Calculated properties

- Mo7Cr (R-3m), W substituting for Cr, 1 in 4: SevenNet-l3i5 (machine-learned potential) substitution energy -0.1 eV
- M'-type lutetium tantalate, Au at the Ta position (Au_{Ta}), 1 of 4 replaced: WC (remark: doubtful: it includes the strain energy of another functional's geometry) substitution energy 12.4 eV
- Al8PAs5Sb2 (No. 8), Mg at the Al position (Mg_{Al}) (site 3 of 8), 1 of 24 replaced: r²SCAN (remark: doubtful) substitution energy 0.5 eV
- Mg2Ge (P31m), Li substituting for Mg (4-fold site), 1 in 18: LDA (remark: doubtful: it includes the strain energy of another functional's geometry) substitution energy -0.2 eV